Computed values

We ran vdW-DF-cx on Cl6InY (C2, #5) and found that its volume is 28.1 Å^3/atom.
When C13H10N4Te5 (C2) (+0.75% biaxial strain in the (010) plane) is calculated with HSE06+D3, the volume is 15.3 Å^3/atom.
We ran PET-MAD-S 1.6 (machine-learned potential) on Ag2BaPbZn (Imm2, #44) and found that its volume is 25.9 Å^3/atom.
We ran GGA-PBEsol on Ag2Ga3Sr (P6/mmm, #191) and found that its volume is 19.6 Å^3/atom.